Simulation summary

We ran r²SCAN ΔSCF on r²SCAN+rVV10 geometries on a surface Ru atom (bonded to 6 Al and 4 Ru, and to Ru of the adsorbate; 0.1 Å above the adsorbate-free surface's top heavy atom; Ru-Al 2.53 to 2.63 Å, Ru-Ru 2.98 to 3.10 Å, Ru-adsorbate Ru 3.02 Å) beside intact adsorbed (benzene)(1,3-cyclohexadiene)ruthenium on RuAl(110) (clean surface) (θ = 1.00 nm⁻²) (remark: its lab check passed, but had no case like this; partly dissociated, with a bond stretched by over 18%; at best metastable, as a reacted form is lower) and found that its core-level Ru 3d5/2 binding-energy shift (relative to the substrate's own line) is 0.00 eV, its initial-state part of the Ru 3d5/2 shift (relative to the substrate's own line) is 0.11 eV and its final-state (screening) part of the Ru 3d5/2 shift (relative to the substrate's own line) is -0.11 eV.